{"compound": "IrSi (iridium monosilicide)", "space_group": "#62", "system": "solute Rh atoms, element-rich limits at μi = μi(pure element) or where a vacancy formation energy reaches zero, other compounds neglected", "method": "DFT (r2SCAN)", "remark": "this method missed its lab check; this route is in doubt", "activation energy for Ir-vacancy-mediated diffusion at equilibrium under Ir-rich conditions, referenced to the most stable site [eV]": 4.71, "Q (V_Si mechanism, equilibrium, Ir-rich, from the most stable site) [eV]": 4.32, "Q (V_Ir mechanism, equilibrium, Si-rich, from the most stable site) [eV]": 3.25, "activation energy for Si-vacancy-mediated diffusion at equilibrium under Si-rich conditions, referenced to the most stable site [eV]": 8.71}